CN5Ta5V (space group P3m1, trigonal), neutral v_V, 48-atom cell; PBEsol; density of states within about 0.4 eV of the Fermi level: 0.370 states/eV per atom; spin polarisation near the Fermi level: 8.57 %; net spin moment of the cell: 1.116 μB; largest spin moment on one atom: 0.318 μB
CoNiPdPt (space group I-4m2, tetragonal); PBEsol; lattice constant a: 3.761 Å; lattice constant c: 7.220 Å; density: 13.63 g/cm³; mean distance to the nearest neighbour: 2.606 Å; shortest distance between two atoms: 2.606 Å
AlV3 (space group Pm-3n, cubic); r²SCAN+SOC; density of states within about 0.4 eV of the Fermi level: 1.433 states/eV per atom
Cu2CdGeSe4 (space group Pmn21), Te substituting for Se (site 3 of 3), 1 in 16; PBE0; calculated gap between filled and empty levels: 1.592 eV